Simulation summary

With r2SCAN meta-GGA, we obtain for W on C's site in C (Fd-3m) (charge +1, 1 unpaired electron) (remark: rough, as its electronic state depends on the k-points) a d_W–C (4 nearest C) of 1.86 Å.